Sn$_{2}$Nb$_{2}$O$_{7}$ (C2/m); DFT-r2SCAN; depth of the electron polaron state below the conduction band minimum: 0.98 eV; energy gain on self-trapping of an excess electron: 0.34 eV; energy level below the CBM of an electron self-trapped on Nb: 0.98 eV
ZnSn(BO$_{3}$)$_{2}$ (R$\bar{3}$); r2SCAN+rVV10; depth of the electron polaron state below the conduction band minimum: 1.64 eV; energy gain on self-trapping of an excess electron: 0.18 eV
SrW$_{2}$O$_{6}$ (C2/m); DFT-r2SCAN; depth of the electron polaron state below the conduction band minimum: 1.12 eV; energy gain on self-trapping of an excess electron: 0.50 eV; self-trapping energy of a metal- or metalloid-centered electron polaron: 0.50 eV
La$_{4}$Ti$_{3}$O$_{12}$ (R$\bar{3}$); DFT-r2SCAN; depth of the electron polaron state below the conduction band minimum: 1.27 eV; energy gain on self-trapping of an excess electron: 0.50 eV; energy level below the CBM of an electron self-trapped on Ti: 1.27 eV
CaTa4O11 (P6322); DFT-r2SCAN; depth of the electron polaron state below the conduction band minimum: 0.85 eV; energy gain on self-trapping of an excess electron: 0.26 eV
CsNaTiO3 (Cmcm); DFT-r2SCAN; depth of the electron polaron state below the conduction band minimum: 1.53 eV; energy gain on self-trapping of an excess electron: 0.56 eV; self-trapping energy of a metal- or metalloid-centered electron polaron: 0.56 eV
LuAlO3 (Pnma); DFT-r2SCAN; depth of the electron polaron state below the conduction band minimum: 1.84 eV; energy gain on self-trapping of an excess electron: 0.50 eV
dolomite-type SrSn(BO$_{3}$)$_{2}$ (R$\bar{3}$); DFT-r2SCAN; depth of the electron polaron state below the conduction band minimum: 2.37 eV; energy gain on self-trapping of an excess electron: 0.65 eV